At the RPBE ΔSCF on r²SCAN+rVV10 geometries level, a surface Co atom (bonded to 9 Co, and to Cl of the adsorbate; 0.1 Å above the adsorbate-free surface's top heavy atom; one of 5 alike) beside reacted SiCl4 (split into Cl2Si (on Co) and 2 × Cl (on Co)) on Co(0001) (clean surface) (at a coverage of 1.19/nm²) (remark: its lab check passed, but had no case like this; its calibration, in a metal, may not carry over; other products may be lower; about the mean of a spin-split line) shows a core-level Co 2p3/2 binding energy (from the Fermi level, calibrated to one measured line) of 778.09 eV.